- rock-salt ThP(100)/orthorhombic PbCl2(100): r2SCAN+rVV10 minimum interfacial distance 2.77 angstrom, interface dipole -1.82 eV
- Ta(110)/TiSi2(111) (C49 type) interface: r2SCAN+rVV10 (remark: this method failed its lab check) work of separation 4.10 J/m², work of adhesion Wad (at most 2γ_metal) 4.10 J/m², equilibrium wetting angle θeq 64 °
- AuIn2(111)/ML InSe junction: r2SCAN+rVV10 with HSE06 band edges (remark: this method failed a lab check: a barrier's change between two contacts, against spectra) Schottky barrier Φn 0.199 eV, Schottky barrier Φp 2.213 eV
- monoclinic CuAl(11-2) on a hexagonal WS2(0001) substrate: r2SCAN+rVV10 with HSE06 band edges (remark: this method failed a lab check: a barrier's change between two metals on one substrate) Schottky barrier Φn 0.48 eV, Schottky barrier Φp 1.03 eV
- Hg0.625Mg0.375S/CdS0.6875Se0.3125 on InP(110): HSE06 with spin–orbit coupling band offset CBM(CdS0.6875Se0.3125) − CBM(Hg0.625Mg0.375S) 0.373 eV, band offset VBM(Hg0.625Mg0.375S) − VBM(CdS0.6875Se0.3125) -0.070 eV, computed energy gap of Hg0.625Mg0.375S 1.495 eV, computed energy gap of CdS0.6875Se0.3125 1.799 eV
- I-42d ZnSnSb2(100) on F-43m AlSb(100), fit 2: r2SCAN+rVV10 with dielectric-dependent hybrid r2SCAN band edges (remark: not checked against measurements) band offset VBM(ZnSnSb2) − VBM(AlSb) 0.59 eV, band offset CBM(ZnSnSb2) − CBM(AlSb) -0.77 eV
- GaAs/In0.375Al0.625As0.5P0.5, (110) orientation, at the in-plane lattice constant of GaAs: HSE06 with spin–orbit coupling band offset CBM(In0.375Al0.625As0.5P0.5) − CBM(GaAs) 0.113 eV, band offset VBM(GaAs) − VBM(In0.375Al0.625As0.5P0.5) 0.484 eV, computed energy gap of GaAs 1.304 eV, computed energy gap of In0.375Al0.625As0.5P0.5 1.901 eV
- fcc Cu(111)/cubic TbHg(111): r2SCAN+rVV10 work of separation 2.42 J/m², minimum interfacial distance 2.57 angstrom, ΔΦ (Cu relative to TbHg) 1.08 eV
- amorphous B0.6Sm0.4O1.5 on monolayer WSe2: r2SCAN (remark: a learned potential made the glass; this method failed its lab check) density ρ of the insulating film 4.442 g/cm³, high-frequency dielectric constant of the insulator 2.885
- cubic CdS(100)/orthorhombic Mg2SiO4(101): r2SCAN+rVV10 with HSE06 band edges band offset VBM(CdS) − VBM(Mg2SiO4) 1.36 eV, band offset CBM(CdS) − CBM(Mg2SiO4) -3.31 eV
- rhombohedral AlF3(10-14)/cubic Ir(110): r2SCAN+rVV10 (remark: this method missed its lab check) film's out-of-plane static permittivity 4.99
- Pnma LaAsTe(001) on R-3 MgTiO3(0001): r2SCAN+rVV10 with HSE06 band edges band offset VBM(LaAsTe) − VBM(MgTiO3) 4.55 eV, band offset CBM(LaAsTe) − CBM(MgTiO3) -0.27 eV
- P6/mmm NbB2(11-20) on I222 Ag2BaSnS4(010): r2SCAN+rVV10 (remark: this method failed a lab check: work of separation) work of separation 1.65 J/m²
- hexagonal Ta3AlC2(0001)/cubic ZrO2(111): r2SCAN+rVV10 (remark: this method failed a lab check: work of separation) work of separation 2.03 J/m²
- Nb3Ga2/Ga2AsSb(110) Schottky contact: r2SCAN interfacial energy 1.05 J/m²
- tetragonal SrNb4O6(001) on a cubic GaP(110) substrate: r2SCAN+rVV10 with HSE06 band edges (remark: this method failed a lab check: a barrier's change between two metals on one substrate) Schottky barrier Φn 0.72 eV, Schottky barrier Φp 1.49 eV
- V3Sn/AlN(10-10) Schottky contact: r2SCAN interfacial energy 2.13 J/m²
- BiScO3/Sr0.5Ba0.5HfO3, (001) orientation, at the in-plane lattice constant of BaZr0.5Ti0.5O3: a dielectric-dependent hybrid with spin–orbit coupling band offset VBM(BiScO3) − VBM(Ba0.5Sr0.5HfO3) 1.033 eV, computed energy gap of BiScO3 3.434 eV, computed energy gap of Sr0.5Ba0.5HfO3 5.967 eV
- Rh2Si/InAlP2(001) Schottky contact: r2SCAN interfacial energy 0.94 J/m²
- solid solution of bromine in copper at a temperature of 750 K: r2SCAN ΔG_seg (bulk → GB) -1.093 eV, minimum segregation energy -1.353 eV, volume misfit of the solute atom 11.779 Å^3
- face-centered cubic Ag(100)/tetragonal GeO2(100): r2SCAN+rVV10 (remark: this method failed a lab check: work of separation) work of separation 0.75 J/m²
- Hf3Ni gate on amorphous HfO2: r2SCAN with HSE06 band edges (remark: a learned potential made the glass; doubtful) Schottky barrier Φp 4.386 eV
- P-4m2 AlInAs2(112) [zincblende (110)] on P63/mmc WSe2(0001): r2SCAN+rVV10 with HSE06 band edges band offset VBM(AlInAs2) − VBM(WSe2) -0.12 eV, band offset CBM(AlInAs2) − CBM(WSe2) -0.14 eV
- orthorhombic TiSi(001) on a cubic ZnS(110) substrate: r2SCAN+rVV10 with HSE06 band edges (remark: this method failed a lab check: a barrier's change between two metals on one substrate) Schottky barrier Φn 1.33 eV, Schottky barrier Φp 2.08 eV